- PbTaSi2C2Ge2 [P2]: SCAN (remark: doubtful: it includes the strain energy of another functional's geometry) formation energy referenced to the Cmm2 phases of PbSi3C2Ge2 and PbTa3C2Ge2 17.30 meV/atom